Computed values

Q: What does DFT-PBEsol give for C3 Si1 (#115)?
A: The density is 3.350 g/cm³, the mean distance to the nearest neighbour is 1.686 Å, the mean distance from C to its 4 nearest neighbours is 1.702 Å and the mean distance from Si to its 4 nearest neighbours is 1.829 Å.

Task: estimate the DFT-PBE result for the silver palladium hydride Ag2PdH4 (#139).
Answer: density 7.109 g/cm³, mean distance to the nearest neighbour 1.863 Å, lattice constant a 5.178 Å, lattice constant c 5.683 Å and mean distance from Ag to its 8 nearest neighbours 2.322 Å

Q: What does DFT-PBEsol give for ordered PtSi0.75Ge0.25 (#6)?
A: The density is 12.78 g/cm³, the mean distance to the nearest neighbour is 2.429 Å, the lattice constant a is 5.629 Å, the lattice constant b is 3.629 Å, the lattice constant c is 5.959 Å and the β of the conventional cell is 90.19 °.

Task: estimate the DFT-PBEsol result for Os4GeSn3 (R3).
Answer: density 14.91 g/cm³, mean distance to the nearest neighbour 2.560 Å, lattice constant a 7.293 Å, lattice constant c 8.631 Å and mean distance from Os to its 13 nearest neighbours 2.918 Å